formula, symmetry, system, method, remark, result
gaseous Zr(NEtMe), -, name: (ethylmethylamido)zirconium, PBE0-D3(BJ)//ωB97X-D3(BJ), a ground state's spin is unsure, quartet-state electronic energy with respect to the doublet state -0.04 eV
gas-phase abstraction Ru(C2H5)Cp(CO)2 + OH → Ru(C2H4)Cp(CO)2 + H2O, -, -, PW6B95-D3(BJ)//ωB97X-D3(BJ), the same calculation in ωB97M-V missed its lab check on transition metals' reaction enthalpies, enthalpy of reaction at 298 K -114.6 kJ mol⁻¹
a-SiO2 (4.1 OH/nm²), -, "reaction O-H* + SiH3(NiPr2) → O-SiH2(NiPr2)* + H2 (SiH3(NiPr2) = (diisopropylamino)silane), 1.45 nm² supercell", HSE06-D3(BJ)//r2SCAN+rVV10, r2SCAN+rVV10 missed its lab check on barriers; one patch of a glass that a learned potential made; the adsorbed and transition states count from slightly different forms of the surface; the slab has a lower form, Ea from the adsorbed state 1.62 eV
wurtzite BeO with Mg on 50% of the cation sites, -, "stress-free, one quasi-random Be24Mg24O48 cell", DFT-r2SCAN, not checked against measurements, unit-cell parameter a 3.048 Å; cell length c 4.541 Å
the reaction CHOH* → CH* + OH* on Al/Rh-terminated RhAl(110), -, -, harmonic transition-state theory on optB88-vdW//rev-vdW-DF2, the same calculation in rev-vdW-DF2 missed its lab check on barriers, log10 of the forward rate coefficient in s⁻¹ at 200 °C 10.3; log10 of the forward rate coefficient in s⁻¹ at 300 °C 10.7; log10 of the forward rate coefficient in s⁻¹ at 400 °C 11.0; base-10 logarithm of the per-site reverse rate constant in s⁻¹ at 300 °C and unit coverages 4.5
clean (001) face of TiSi2 in the C54 structure, -, "N atom (bonded to 2 C and Hf; one of 2 alike) of intact adsorbed Hf(NMe2)4, surface coverage 0.64 nm⁻²", r2SCAN on r2SCAN+rVV10 geometries, "the thin slab distorts; the surface is metastable, as it has a lower form", "N Bader charge (ground state) -1.26 e; Bader charge on N in the core-hole state, including the charge of the hole -1.18 e; screening electrons gained by the adsorbate with the core hole (Bader count, which overstates charge transfer) 0.57"
"NH2/NH-terminated amorphous Si3N4 (4.3 NH2/nm², 4.3 NH/nm²)", -, "reaction N-H* + Ru(EtCp)2 → N-Ru(EtCp)* + EtCpH (Ru(EtCp)2 = bis(ethylcyclopentadienyl)ruthenium) at a full inhibitor layer of acetic acid (bound by AcOH + NH2* → C2H3O2* + NH3; 4.3 per nm²), less one molecule per cell,, 1.16 nm² supercell", optB88-vdW//r2SCAN+rVV10, not checked against measurements; its edge-sharing tetrahedra may be unusually reactive; one patch of a glass that a learned potential made; the slab has a lower form, reaction energy from the separated reactants to the adsorbed products 0.88 eV
the aqueous cleavage of the Si-O bond of Si(CH3)(OH)2-OSiH3 (a cluster model of a low-k organosilicate) by HF with acetic acid, -, "3 further explicit waters, etchant at 1 mol/L, its parts already together, associative path", ωB97M-V/C-PCM//B3LYP-D4, this method missed its lab check; the change with temperature is unreliable, decadic logarithm of the Eyring–Polanyi rate per bond in s⁻¹ at 80 °C with the pre-formed etchant complex at 1 mol dm⁻³ 1.2
"bare NiSi(010), in the setting Pnma, whose b is the shortest axis", -, "Ta atom (bonded to 5 Cl, and to 2 Ni and Si of the surface) of intact adsorbed TaCl5, coverage 0.89 per nm²", PBEsol ΔSCF on r2SCAN+rVV10 geometries, "not checked against measurements; the thin slab distorts; the surface is metastable, as it has a lower form; at best metastable, as a reacted form is lower; less sure for a transition metal in a compound", shift in Ta 4f7/2 core ionisation energy (binding energy plus adsorbate-free surface work function) relative to tantalum attached to 5 Cl in TaCl5 gas -3.89 eV
CoSi2, No. 225, substitutional boron on the cobalt site, DFT-r2SCAN, not checked against measurements, "defect formation energy relative to the lowest-energy B site at the Co-rich limit where a native defect becomes spontaneous 0.00 eV; defect formation energy relative to the lowest-energy B site at the Si-rich limit where a native defect becomes spontaneous 0.00 eV; formation energy above that of the most favorable B site, for chemical potentials at the middle of their allowed range 0.00 eV"
CH2NH* → CH2* + NH* on Ru(10-15), -, -, harmonic transition-state theory on r2SCAN+rVV10//rev-vdW-DF2, the same calculation in rev-vdW-DF2 missed its lab check on barriers, log10 of the forward rate coefficient in s⁻¹ at 200 °C 0.7; log10 of the forward rate coefficient in s⁻¹ at 300 °C 2.8; log10 of the forward rate coefficient in s⁻¹ at 400 °C 4.4; base-10 logarithm of the per-site reverse rate constant in s⁻¹ at 300 °C and unit coverages -2.5; log10 of the reactive sticking probability at 300 °C 0.0
zinc-blende InSb, No. 216, tantalum in an interstitial position, DD-RSH-CAM, this charge state isn't settled, minimum Ta–In interatomic distance in charge state +2 3.02 Å